DFT results

Pt3PdSi2 (space group Amm2), neutral antisite Si on the Pd sublattice (site 1 of 2), pure-element reservoirs, 36-atom supercell by DFT (PBEsol) -> formation energy E_f 2.12 eV
CaCu5-type YCo5, Co-site Zn (6-fold site), x_Zn = 10% by DFT-LDA -> mean density of states in a window of roughly ±0.4 eV centred on EF 1.443 states/eV per atom, spin polarization ratio near the Fermi energy -48.76 %, net spin magnetization integrated over the cell 10.38 μB, maximum site-projected spin moment 1.361 μB
Mg4AsCl5 (space group P-62m) by DFT (PBEsol) -> incompressibility 34 GPa
rock-salt yttrium bismuthide, neutral Y monovacancy, supercell of 32 atoms, under yttrium-rich conditions by DFT (PBE) (remark: doubtful) -> formation energy E_f 3.57 eV
InGaAl4N6 (space group Cm), neutral Al vacancy (site 3 of 4), 24-atom cell by r2SCAN meta-GGA -> net spin magnetization integrated over the cell 3 μB, maximum site-projected spin moment 0.564 μB
zinc telluride(10-10) surface (space group P6_3mc), 3.7 Å slab by DFT (PBEsol) -> EA 3.50 eV [experimental value: ZnTe (zincblende, F-43m): electron affinity 3.53 eV (300 K)]
wurtzite aluminium phosphide(10-10) surface (space group P6_3mc), 10.0 Å slab by DFT (PBE) -> EA 3.90 eV
wakefieldite (yttrium orthovanadate), (110) face, 10.1 Å slab by revPBE -> ionization potential 7.42 eV
GeSi2 (space group P-3m1), neutral Ge monovacancy, in-plane biaxial strain of -1.2%, (0001) orientation (pseudocubic {111}), 54-atom simulation cell, Ge-rich growth conditions by PET-OMAD-S (machine-learned potential) -> formation energy E_f 1.95 eV
WMoSeSTe2, nanosheet by PET-OMat-S (machine-learned potential) -> enthalpy of mixing from the two-dimensional end members WMoS2Te2 and WMoSe2Te2 of the same structure type -1.776 meV atom⁻¹
Sn2GePb(11-20) surface (space group P3m1), 4.6 Å slab by DFT-LDA -> EA 4.51 eV
L12 PtNi3 (space group Pm-3m), (111) surface, 6.3 Å film by r2SCAN meta-GGA -> maximum site-projected spin moment 1.053 μB